Calculated properties

| crystal | symmetry | system | theory | result |
|---|---|---|---|---|
| (11-20) AgAl surface | #166 | 8.7 Å film | DFT-PBEsol | mean distance to the nearest neighbour 2.718 Å; distance between the film's outermost nuclei 7.215 Å; shortest distance between two atoms 2.685 Å |
| (100) alpha-diniobium carbide surface | #62 | 16.3 Å film | DFT-r2SCAN | mean distance to the nearest neighbour 2.157 Å; distance between the film's outermost nuclei 15.01 Å; shortest distance between two atoms 2.087 Å |
| (100) In3As2Sb surface | #44 | 6.7 Å film | DFT-PBE | mean distance to the nearest neighbour 2.706 Å; distance between the film's outermost nuclei 5.199 Å; shortest distance between two atoms 2.656 Å |
| (11-20) AuCuSn2 surface | #164 | 4.2 Å film | DFT-PBEsol | mean distance to the nearest neighbour 2.601 Å; distance between the film's outermost nuclei 2.305 Å; shortest distance between two atoms 2.596 Å |
| LiIr | P-6m2 | (11-20) surface, 4.0 Å film | DFT-PBEsol | mean distance to the nearest neighbour 2.563 Å; distance between the film's outermost nuclei 3.160 Å; shortest distance between two atoms 2.382 Å |
| TaVC2 | P4/mmm | (110) surface, 10.8 Å film | DFT-PBEsol | mean distance to the nearest neighbour 2.086 Å; distance between the film's outermost nuclei 8.719 Å; shortest distance between two atoms 1.965 Å |
| (111) CoAl3 surface | #221 | 10.9 Å film | DFT-PBEsol | mean distance to the nearest neighbour 2.563 Å; distance between the film's outermost nuclei 8.929 Å; shortest distance between two atoms 2.499 Å |
| (110) B2 cobalt aluminide surface | - | 12.0 Å film | DFT-PBEsol | mean distance to the nearest neighbour 2.415 Å; distance between the film's outermost nuclei 10.19 Å; shortest distance between two atoms 2.372 Å |
| (100) ScNbB2 surface | #31 | 4.7 Å film | DFT-PBE | mean distance to the nearest neighbour 2.052 Å; distance between the film's outermost nuclei 3.478 Å; shortest distance between two atoms 1.733 Å |
| (100) Cs2SnBrCl5 surface | #107 | 11.1 Å film | DFT-PBEsol | mean distance to the nearest neighbour 2.715 Å; distance between the film's outermost nuclei 10.79 Å; shortest distance between two atoms 2.428 Å |
| (001) body-centered tetragonal indium surface | - | 10.8 Å film | DFT-PBEsol | mean distance to the nearest neighbour 3.290 Å; distance between the film's outermost nuclei 8.867 Å |
| Ge2Sb2Se5 | #164 | nanosheet, 2 layers | r2SCAN+rVV10 | mean distance to the nearest neighbour 2.788 Å; height between the outermost atoms 29.50 Å; mean spacing of the layers 16.19 Å |
| (11-20) CuPt-ordered InAs0.5Sb0.5 surface | - | 6.7 Å film | DFT-PBEsol | mean distance to the nearest neighbour 2.682 Å; distance between the film's outermost nuclei 5.194 Å; shortest distance between two atoms 2.615 Å |
| (110) GeAlAsSe surface | #123 | 8.2 Å film | DFT-PBE | mean distance to the nearest neighbour 2.644 Å; distance between the film's outermost nuclei 5.633 Å; shortest distance between two atoms 2.529 Å |
| boron nitride | #187 | nanosheet, 4 layers | rVV10 | mean distance to the nearest neighbour 1.455 Å; height between the outermost atoms 9.983 Å; mean spacing of the layers 3.327 Å |
| Sn3SeS5 | #146 | nanosheet, 2 layers | PBE+D3(BJ) | mean distance to the nearest neighbour 2.593 Å; height between the outermost atoms 8.985 Å; mean spacing of the layers 5.872 Å |